Simulation summary

compound & space group & case & theory & remark & result \\
\hline
Zr5Ru & C2/m & (100) surface, 10.2 Å film & r2SCAN & - & near-Fermi-level density of states (DOS, window half-width ≈ 0.2 eV) 1.265 states/eV per atom \\
Y4PtAu3 & Pmm2 & Zn substituting for Au (site 1 of 3), 1 in 12 & PBEsol & - & energy of substitution 1.09 eV \\
Mg$_{4}$IrPtAl$_{2}$ & P-6m2 & Zn atom occupying a Pt lattice site (Zn$_{\mathrm{Pt}}$), 1 of 4 replaced & OFR2 & doubtful: it includes the strain energy of another functional's geometry & energy of substitution 2.20 eV \\
hexagonal WSi$_{2}$ & - & Cd atom occupying a Si lattice site (Cd$_{\mathrm{Si}}$), 1 of 18 replaced & r2SCAN & - & unit-cell parameter a 4.652 Å; lattice parameter c 6.576 Å; mean dopant-site bond length (CN = 10) 2.701 Å; lattice volume change on a per-atom basis 2.496 % \\
Cu$_{2}$CdSnTe$_{4}$ & I-42m & - & r2SCAN50 & - & calculated ε(lowest unoccupied) − ε(highest occupied) 2.803 eV \\
CaPdF$_{5}$ & C2/c & - & r2SCAN & - & unit-cell parameter a 9.206 Å; lattice parameter b 6.385 Å; lattice parameter c 8.156 Å; β angle of the conventional unit cell 116.4 degrees \\
Ag$_{6}$Al & C2/m & - & MACE-MPA-0 (machine-learned potential) & without LO-TO splitting & highest-frequency Γ mode without LO–TO splitting 177 cm^-1 \\
BaMnP$_{2}$S$_{8}$ & P-3 & Ti atom occupying a P lattice site (Ti$_{\mathrm{P}}$), 1 of 6 replaced & r2SCAN+rVV10 & - & total magnetic moment per cell 8.007 μ_B; largest atomic spin magnetic moment 3.100 μ_B \\
Au2Ag3 & Immm & (010) surface, 8.2 Å film & r2SCAN+rVV10 & doubtful: it includes the strain energy of another functional's geometry & γ$_{surf}$ 1.31 J/m^2 \\
Sn$_{3}$Se$_{4}$ & - & Bi atom occupying a Sn lattice site (Bi$_{\mathrm{Sn}}$) (site 1 of 2) in a sheet, 1 of 12 replaced & r2SCAN+SOC & doubtful: the cells may differ in a second way, such as a distortion that only some of them made, so their differences needn't come from the stated change & near-Fermi-level density of states (DOS, window half-width ≈ 0.4 eV) 0.393 states/eV per atom \\
L21 TaCo$_{2}$Al & - & Ga atom occupying a Co lattice site (Ga$_{\mathrm{Co}}$), 1 of 16 replaced & r2SCAN & - & energy of substitution 1.41 eV \\
Mg$_{4}$BeZnS$_{4}$Se$_{2}$ & Amm2 & - & HSE06 & doubtful & hole effective mass (harmonic mean over directions) 0.551 m0 \\
Cu$_{2}$O$_{3}$ & Fdd2 & Pd atom occupying a Cu lattice site (Pd$_{\mathrm{Cu}}$), 1 of 12 replaced & HSE06 & doubtful: it relaxed to a cell whose proportions differ from the given one's by over 8% & calculated largest energy gap near the Fermi level 0.636 eV; calculated ε(lowest unoccupied) − ε(highest occupied) 0.000 eV \\
TiV$_{5}$Pd$_{2}$ & P-4m2 & Ta atom occupying a Ti lattice site (Ta$_{\mathrm{Ti}}$), 1 of 4 replaced & SevenNet-0 (machine-learned potential) & - & energy of substitution 0.52 eV \\
SrBi$_{2}$O$_{4}$ & R-3m & isolated sheet, 1-layer slab & LAK & - & ionisation energy 4.60 eV \\
Zr3Pt3ZnAl2 & - & (010) film, about 12 Å thick ({10-10} on the underlying hexagonal axes), with Pd for the outermost Pt & HISS+SOC & - & vacuum work function 3.80 eV \\